First-principles data

Crystal	Space group	System	Theory	Remark	Result
polar orthorhombic hafnium oxide(100) surface	Pca2_1, no. 29	13.2 Å slab	HSE06@PBE	-	ionization potential (IP) 8.3 eV
Ca6As3Br2Cl	P31m, no. 157	-	DFT (LDA)	doubtful	hole effective mass (harmonic mean over directions) 1.004 mₑ